Computed values

Q: What does optB88-vdW//rev-vdW-DF2 give for SiH2SiH2 adsorbed on Sc/Si-terminated ScSi(010) (axes c < a < b) (remark: the same calculation in rev-vdW-DF2 missed its lab check)?
A: The formation energy (against SiH4(g) and H2(g)) is -1.57 eV.

Task: estimate the harmonic transition-state theory on rev-vdW-DF2 result for elimination of one N(CH3)2 ligand from surface-bound Al(N(CH3)2)2(ethylcyclopentadienyl), leaving Al(N(CH3)2)(ethylcyclopentadienyl)* and N(CH3)2* on the Al-terminated (10-11) face of Ni2Al3 (remark: this method missed its lab check on barriers; the barrier may be far too high, as the path may not begin at the reactant's lowest pose).
Answer: log10 of the backward rate constant in s⁻¹ (300 °C, per site at unit coverages) 3.1 and log10 of the reaction probability per collision from the gas (300 °C) 0.0

Q: What does rev-vdW-DF2 with HSE06 band edges give for interstitial K in sphalerite SeZn (using elemental reference phases for the atomic chemical potentials) (remark: a lower state may be missing; not checked against measurements)?
A: The formation energy with Fermi level in mid gap is 1.17 eV and the most stable charge with Fermi level in mid gap is 1 e.

Task: estimate the rev-vdW-DF2 with HSE06 band edges result for Gd incorporated on the Zn sublattice in zinc-blende SZn in F-43m (using elemental reference phases for the atomic chemical potentials) (remark: the guest's 4f shell is frozen; not checked against measurements).
Answer: formation energy with Fermi level in mid gap -1.39 eV and most stable charge with Fermi level in mid gap 1 e